Computed values

Within rev-vdW-DF2, RhSeBr in P3m1 is found to have an electron effective mass m* of 0.77 m_e.

Within mBEEF, SnGeO₄ in Cmmm (+2.4% biaxial strain in (100), no Poisson relaxation) is found to have a computed direct gap E_g,dir of 1.106 eV.

Within DFT (LDA), MgSn₃O₄ in I4mm (+3.6% [110]/[001] shear strain) is found to have a reciprocal of the direction-averaged inverse hole effective mass of 0.925 m_e.

Within LC-ωPBE, PbTiAs₂O₈ in C2/m (+1.5% equibiaxial strain in (010)) is found to have a computed direct gap E_g,dir of 9.622 eV.

Within DFT-PBEsol, MnPtNi₂N in P4/mmm (++− spin pattern) is found to have a mean density of states in a window of roughly ±0.4 eV centred on E_F of 0.944 states/eV per atom, a spin polarisation in the vicinity of the Fermi level of -1.34 %, a largest local spin magnetic moment μ_spin of 3.039 μ_B and a relative total energy (ferromagnetic start = 0) of -49.59 meV per Mn atom.

CuAg₃Mo₂Te₈ in F222 (+2% equibiaxial strain in (010)) was studied in rev-vdW-DF2, where its strain energy equals 4.156 meV/atom and its average in-plane stress (tensile positive) equals 1.105 GPa.

Within r²SCAN+D3(BJ), P₈O₉ in R3̄m is found to have a mean density of states in a window of roughly ±0.4 eV centred on E_F of 0.213 states/eV per atom.

Within rev-vdW-DF2, Al₂B₃N₄As in Imm2 is found to have a mean atomic volume of 10.2 Å³ per atom.

CdGeO₂ in Cm was studied in vdW-DF-C09, where its electron effective mass m* equals 0.46 m_e.

Ag₃TeO₃F₃ in R3 was studied in r²SCAN+rVV10 (remark: doubtful), where its reciprocal of the direction-averaged inverse hole effective mass equals 1.404 m_e.

Within DFT-r2SCAN, KNdO₂ in R3̄m (+1% equibiaxial strain in (101̄0)) is found to have a largest local spin magnetic moment μ_spin of 2.677 μ_B, a strain energy of 0.956 meV/atom and an average in-plane stress (tensile positive) of 1.491 GPa.

Within DFT-PBEsol, rock-salt mercury monoxide (at 8 GPa) is found to have a computed band gap of 0.00 eV. In experiments on HgO (montroydite, Pnma) at ambient pressure, the band gap is 1.9 eV.

phenacite-type trigermanium tetranitride (+1% equibiaxial strain in (112̄0)) was studied in DFT-PBEsol, where its electron effective mass m* equals 0.24 m_e.

Zn₆MnO₈ in Fm3̄m was studied in DFT-PBEsol, where its density equals 6.275 g/cm3, its mean nearest-neighbour (NN) spacing equals 2.020 Å, its a-axis lattice constant equals 8.476 Å and its ⟨d⟩ from the Zn site to its 6 NNs equals 2.126 Å.

Ge2H4O2SSe in Pc was studied in r²SCAN+rVV10, where its a-axis lattice constant equals 5.571 Å, its cell parameter along the b axis equals 6.245 Å, its unit-cell parameter c equals 8.718 Å, its density equals 3.395 g/cm3, its mean nearest-neighbour (NN) spacing equals 1.614 Å and its lattice angle β of the conventional cell equals 109.5 degrees.

Ba₂MgAgAl₄ in C2/m ([010] axis strained uniaxially by +0.8%) was studied in DFT-HSE06, where its mean atomic volume equals 28.7 Å³ per atom.

Co5Al4Ge in P4/mmm (spins alternating (110) planes) was studied in DFT-PBEsol, where its magnetic moment equals 0.00 Bohr magnetons per atom.

Fe₄N₃ in I4/mmm (magnetic moments reversed on every other (110) plane) was studied in DFT-r2SCAN, where its magnetic moment equals 0.02 Bohr magnetons per atom.

Within BEEF-vdW, MgHg2SSe2 in P3m1 is found to have an E_f of -0.36 eV per atom.

Zr2AgAuHg4 in Amm2 was studied in DFT-PBEsol, where its mean density of states in a window of roughly ±0.2 eV centred on E_F equals 0.560 states/eV per atom.

Within rev-vdW-DF2, LaFCl₂ in P6₃/mmc (remark: doubtful: two programs disagree under rev-vdW-DF2) is found to have a computed band gap of 4.38 eV.

Within DFT-HSE06, In2BiTe in R-3m is found to have a computed band gap of 0.00 eV.

InAu₂Al₂P₅ in C222₁ was studied in optPBE-vdW (remark: doubtful: it includes the strain energy of another functional's geometry), where its E_f equals -0.15 eV per atom.

Within PET-OMat-S (machine-learned potential), Ti₃HfCN₃ in P4/mmm ([110] axis strained uniaxially by +1.5%) is found to have a mean atomic volume of 10.5 Å³ per atom.

Within vdW-DF3-opt1, IrPd₂NiSi₄ in Pm is found to have a mean density of states in a window of roughly ±0.2 eV centred on E_F of 0.243 states/eV per atom.

Si₂Ge₃ in R3m (at 6 GPa) was studied in DFT-HSE06, where its mean atomic volume equals 20.3 Å³ per atom.

Fe₆Cu₃PdNi₂ in P4/mmm was studied in SCAN+rVV10, where its computed band gap equals 0.00 eV.

Zr₃MnPd₄ in P4/mmm was studied in DFT-r2SCAN, where its E_f equals -0.55 eV per atom.

PbO2 in Fm-3m was studied in RPA@r²SCAN, where its E_f equals -0.84 eV per atom. As measured, PbO2 (tetragonal, P42/mnm) has a formation enthalpy of -0.9556 eV/atom (293 K).

SnHf₂SSe₅ in Cm was studied in MS-PBEl (remark: doubtful: it includes the strain energy of another functional's geometry), where its E_f equals -0.99 eV per atom.

Ni₅Au in P4/mmm was studied in r²SCAN+SOC, where its magnetic moment equals 0.58 Bohr magnetons per atom.

Within optPBE-vdW, TiNiPt₂AlGa in Pmm2 (Pmm2 ordering, 50% unlike pairs) is found to have a computed band gap of 0.00 eV.